- Rh(111) (clean surface), surface Rh atom (bonded to 9 Rh, and to 2 C of the adsorbate; 0.2 Å above the adsorbate-free surface's top heavy atom) beside intact adsorbed Pt(MeCp)Me3, coverage 1.01 per nm²: PBEsol ΔSCF on r2SCAN+rVV10 geometries (remark: its lab check passed, but had no case like this; partly dissociated, with a bond stretched by over 18%) binding energy of the Rh 3d5/2 photoemission line (zero at the Fermi level, calibrated using one measured line) 307.20 eV, binding energy offset of the rhodium 3d5/2 photoemission peak from the substrate's own peak -0.02 eV